Simulation summary

[rev-vdW-DF2] SiH2I2 adsorbed on Si-terminated Mo3Si(110) precovered with 8.9 Si per nm², 1.35 nm² cell (remark: this method missed its lab check on clean surfaces; an adsorbed state may be short-lived; it may split as it lands; it binds differently on the clean surface): coverage-induced change in adsorption energy from the clean surface (positive if weaker) = 1.23 eV
[RPBE//rev-vdW-DF2] HCHO adsorbed on Mo(110) in the presence of 1.7 preadsorbed ethylbenzene molecules per nm², 1.75 nm² cell, PhEt: ethylbenzene (remark: the same calculation in rev-vdW-DF2 missed its lab check on clean surfaces; the search may have missed a lower arrangement of the layer; the clean surface's cell may differ in width): coverage-induced change in adsorption energy from the clean surface (positive if weaker) = 0.15 eV
[r2SCAN+rVV10//rev-vdW-DF2] N2O on Ir(111) with 7.8 preadsorbed Cl atoms per nm², slab cell with a surface area of 1.03 nm² (remark: the same calculation in rev-vdW-DF2 missed its lab check on clean surfaces; the search may have missed a lower arrangement of the layer; it binds differently on the clean surface): coverage-induced change in adsorption energy from the clean surface (positive if weaker) = 0.52 eV
[optB88-vdW//rev-vdW-DF2] Si3H8 adsorbed on Ru/Si-terminated CsCl-type RuSi(110) precovered with 6.2 CO per nm², slab cell with a surface area of 0.97 nm² (remark: the same calculation in rev-vdW-DF2 missed its lab check on clean surfaces; it may split as it lands; an adsorbate has partly split): coverage-induced change in adsorption energy from the clean surface (positive if weaker) = 2.39 eV